At the LDA (VWN) level, CaCd3F8 (space group Pm-3m) (remark: doubtful: it includes the strain energy of another functional's geometry) shows a formation energy referenced to the Fm-3m phases of CaF2 and CdF2 of 2.482 meV/atom.

At the LDA level, Ca3CdF8 (space group Pm-3m, cubic) shows a formation energy referenced to the Fm-3m phases of CaF2 and CdF2 of 3.073 meV/atom.